Calculated properties

Compound, Space group, Case, Theory, Remark, Electron affinity [eV], experiment
Ga2AlNAs2(100) slab, I-4m2, film thickness 7.6 Å, DFT-r2SCAN, -, 4.8, -
CdTe, -, "(10-10)-oriented slab, around 12 Å in thickness", SCAN, -, 4.1, -
BiSbTe3, P2_1/m, "nanosheet, number of layers: 2", DFT (LDA), -, 4.7, -
ZnHfO3(11-20) slab, R3c, film thickness 7.9 Å, DFT-PBEsol, -, 3.6, -
Ba2AgSb, Fm-3m, "(110) surface, 8.9 Å film", HSE06@PBE, "doubtful: the step to a band edge, which was taken from another method's bands, may not hold here", 2.6, -
InGaAl2N4(100) slab, I-4, film thickness 6.9 Å, DFT-PBE, -, 4.6, -
ZrGeO4(010) slab, Cmmm, film thickness 13.4 Å, DFT-PBE, -, 6.1, -
InAlPSb(11-20) slab, R3m, film thickness 4.3 Å, DFT-r2SCAN, -, 3.6, -
rutile TiO2(100) slab, P4_2/mnm, film thickness 9.3 Å, WC, -, 5.2, "TiO2 (rutile, P42/mnm): electron affinity = 4 eV"
SiSn, F-43m, "(110) surface, 8.6 Å film, hydrogen-capped", DFT-PBE, -, 3.5, -
Ge2SeTe, P21/m, "sheet, 1 layer", rev-vdW-DF2, -, 3.9, -
BeSiP2(11-20) slab, R3m, film thickness 10.8 Å, PBE+D3, -, 4.9, -
AlGaN2(100) slab, Pca2_1, film thickness 8.2 Å, DFT-PBEsol, -, 3.7, -
Hf2ZrS4Te2, -, "point defect Zr_Hf^{×} in a sheet, 36 atoms/cell", HSE06@PBE, -, 4.6, -
GaAl2P3(11-20) slab, P3m1, film thickness 7.7 Å, PBE0@PBE, -, 3.8, -
In2GaAs3, P3m1, "(11-20) surface, 4.2 Å film", DFT-r2SCAN, -, 3.5, -